Computed values

GGA-PBEsol predicts that trigonal Ga2BAsSb2 in P3m1 has a ρ of 5.642 g/cc, an average nearest-neighbor distance ⟨dNN⟩ of 2.354 angstrom, a unit-cell parameter a of 4.001 angstrom, a lattice parameter c of 9.950 angstrom and a ⟨d⟩ from the B site to its 4 NNs of 2.329 angstrom.
PBE+D3(BJ) predicts that hexagonal W3HfS8 in P-6m2 has a ρ of 7.470 g/cc, an average nearest-neighbor distance ⟨dNN⟩ of 2.441 angstrom, a unit-cell parameter a of 3.236 angstrom, a lattice parameter c of 24.18 angstrom and a ⟨d⟩ from the Hf site to its 6 NNs of 2.491 angstrom.
GGA-PBE predicts that C3Si5 in C2/c has a ρ of 2.828 g/cc, an average nearest-neighbor distance ⟨dNN⟩ of 1.835 angstrom, a unit-cell parameter a of 6.731 angstrom, a b lattice parameter of 9.322 angstrom, a lattice parameter c of 7.412 angstrom and a β (conventional cell) of 117.0 degrees.
GGA-PBEsol predicts that SnSb2O6 in R3 (R3 order with 35% unlike pairs) has a ρ of 5.279 g/cc, an average nearest-neighbor distance ⟨dNN⟩ of 2.025 angstrom, a unit-cell parameter a of 5.565 angstrom and a lattice parameter c of 32.24 angstrom.
Experiment gives WO2 (monoclinic, P21/c) a density of 10.8 g/cm³ (298 K). LDA predicts that rutile WO2 has a ρ of 11.02 g/cc, an average nearest-neighbor distance ⟨dNN⟩ of 1.958 angstrom, a unit-cell parameter a of 4.936 angstrom, a lattice parameter c of 2.669 angstrom and a ⟨d⟩ from the W site to its 6 NNs of 2.008 angstrom.
GGA-PBEsol gives tetragonal Ca2MnZnO6 in P4/mmm a ρ of 4.564 g/cc, an average nearest-neighbor distance ⟨dNN⟩ of 1.993 angstrom, a unit-cell parameter a of 3.727 angstrom, a lattice parameter c of 7.764 angstrom and a ⟨d⟩ from the Zn site to its 6 NNs of 1.936 angstrom.
When unstrained Na2MoO4 (cubic, H1_1 type, Fd-3m) is measured, the density is 3.6 g/cm³. r²SCAN gives cubic Na2MoO4 (+2% equibiaxial strain in (001)) a ρ of 3.567 g/cc, an average nearest-neighbor distance ⟨dNN⟩ of 1.942 angstrom, a minimum first-shell coordination distance d_min of Mo of 1.776 angstrom, a maximum first-shell bond length around molybdenum of 1.776 angstrom and a lattice strain Δd/d0 of the (001) planes of -1.103 %.
GGA-PBEsol predicts that monoclinic ordered Sc0.125Al0.875N in Cm has a ρ of 3.300 g/cc, an average nearest-neighbor distance ⟨dNN⟩ of 1.898 angstrom, a unit-cell parameter a of 9.992 angstrom, a b lattice parameter of 6.346 angstrom, a lattice parameter c of 5.490 angstrom and a β (conventional cell) of 90.06 degrees.
LDA predicts that trigonal GaAlAsSb in P3m1 has a ρ of 4.847 g/cc, an average nearest-neighbor distance ⟨dNN⟩ of 2.489 angstrom, a unit-cell parameter a of 4.128 angstrom, a lattice parameter c of 6.813 angstrom and a ⟨d⟩ from the As site to its 4 NNs of 2.482 angstrom.
GGA-PBE predicts that RbCd2AsS in I-4m2 has a ρ of 4.174 g/cc, an average nearest-neighbor distance ⟨dNN⟩ of 2.702 angstrom, a unit-cell parameter a of 4.700 angstrom, a lattice parameter c of 15.03 angstrom and a ⟨d⟩ from the S site to its 2 NNs of 2.508 angstrom.
LDA gives monoclinic ordered Mg0.375Zn0.625O in Pm (ordered Pm structure with 54% unlike-atom pairs) a ρ of 4.782 g/cc, an average nearest-neighbor distance ⟨dNN⟩ of 1.947 angstrom, a unit-cell parameter a of 7.548 angstrom, a b lattice parameter of 3.227 angstrom, a lattice parameter c of 7.549 angstrom and a β (conventional cell) of 94.53 degrees.
Measurements on CaAl2 (Fd-3m) find a density of 2.405 g/cm³ (X-ray density) and a = 8.04 Å (C15 (Cu2Mg type), diffraction). GGA-PBE gives C15 CaAl2 in Fd-3m a ρ of 2.428 g/cc, an average nearest-neighbor distance ⟨dNN⟩ of 2.996 angstrom, a unit-cell parameter a of 8.013 angstrom and a ⟨d⟩ from the Al site to its 6 NNs of 2.833 angstrom.